First-principles data

monoclinic HfY5N6 [#12], (010) surface plane, 15.2 Å film by HSE12s (remark: doubtful: it includes the strain energy of another functional's geometry) => γ_surf 2.24 J/m2
trigonal IrSc3Y3Te2 [#157], neutral N in an interstitial position (N_{i}), 27-atom cell by r2SCAN => near-Fermi-level density of states (DOS, window half-width ≈ 0.4 eV) 0.753 states/eV per atom
rhombohedral Hf6NO [#148], neutral N-site vacancy (V_{N}), 32-atom cell by r2SCAN => average outward breathing displacement of the defect's nearest neighbours 0.018 Å, maximum displacement of a host atom from its unrelaxed position 0.063 Å
cubic GaAgScLa [#216], (110) surface plane, 12.6 Å film by r2SCAN+SOC => near-Fermi-level density of states (DOS, window half-width ≈ 0.2 eV) 0.776 states/eV per atom
monoclinic La6SbBi2As3 [#5] by PBEsol => enthalpy of formation -1.30 eV atom⁻¹
tetragonal Mo4Nb [#87] by HISS => near-Fermi-level density of states (DOS, window half-width ≈ 0.4 eV) 0.389 states/eV per atom
hexagonal Pt2B [#194], Ag dopant on a Pt site (Ag_{Pt}), 1 in 16 by r2SCAN => energy of substitution 0.54 eV
double perovskite InBa2SbO6, Ta dopant on a Sb site (Ta_{Sb}), 1 in 4 by r2SCAN => lattice parameter a 8.301 Å, average bond length at the dopant site (6 nearest neighbors) 1.995 Å, volumetric strain based on volume per atom 0.177 %
trigonal WNbSi2C4 [#156], N dopant on a C site (N_{C}) (next to 1 Si and 3 W), 1 in 16 by HSE06 => near-Fermi-level density of states (DOS, window half-width ≈ 0.4 eV) 0.188 states/eV per atom
monoclinic NiPtGe2 [#11], (010) surface plane, 9.0 Å film by HSE06 => WF 4.86 eV
tetragonal LiRbCl2 [#129], (100) surface plane, 7.1 Å film by HSE12s => calculated band-gap energy 6.03 eV
Pd5Si [Cmcm], Al substituting for Si, 1 in 6 by r2SCAN+rVV10 => energy of substitution -0.40 eV
hexagonal Zn3Co2Hf3 [#189] by MACE-MPA-0 (machine-learned potential) => stiffness matrix element C44 68.48 GPa, Poisson's ratio ν_H in the Hill approximation 0.311, longitudinal sound speed in the polycrystalline material 4.219 km/s, polycrystalline shear wave velocity 2.207 km/s, Debye temperature from elastic constants 289.9 K
trigonal Zn3Pd2PtZr3 [#157] by LAK => near-Fermi-level density of states (DOS, window half-width ≈ 0.4 eV) 0.648 states/eV per atom
orthorhombic CuPtMn2 [#22] by HSE06 (remark: not the ground state) => net magnetic moment μ 2.26 μ_B/atom
tetragonal Mo2YSi2C [#123], Ge dopant on a Si site (Ge_{Si}), 1 in 16 by PBEsol => energy of substitution 0.31 eV
SrCuZn [P-62m] by WC => near-Fermi-level density of states (DOS, window half-width ≈ 0.4 eV) 0.579 states/eV per atom
BiSbSe2Te [R3m], sheet, 1 layer by HSE06@PBE => ionization potential 5.85 eV
hexagonal Mn3Hf2Ge [#194] by r2SCAN (remark: doubtful) => enthalpy of formation -0.34 eV atom⁻¹
monoclinic AlCu3Ag2 [#10], (110) surface plane, 9.4 Å film by HSE12 => near-Fermi-level density of states (DOS, window half-width ≈ 0.2 eV) 0.247 states/eV per atom
tetragonal TcKRb2O4 [#82], (100) surface plane, 9.5 Å film by PBEsol => EA 2.74 eV
hexagonal Al3PtY3Ge2 [#189], (10-10) surface plane, 6.0 Å film by r2SCAN => average distance from each atom to its closest neighbor 2.742 Å, z_max − z_min of the slab's atomic positions 4.911 Å, shortest interatomic distance d_min 2.672 Å
cubic Ta3Ba4LiO12 [#229], neutral Li antisite on the Ta site (Li_{Ta}), 40-atom cell by PBEsol => cell spin magnetic moment 4 Bohr magnetons, largest atomic spin magnetic moment 0.762 Bohr magnetons
NaHf2VF11 [C2/m], Br substituting for F (site 1 of 5), 1 in 22 by r2SCAN => lattice parameter a 9.305 Å, lattice parameter b 6.696 Å, c 7.956 Å, average bond length at the dopant site (2 nearest neighbors) 2.702 Å, volumetric strain based on volume per atom 1.101 %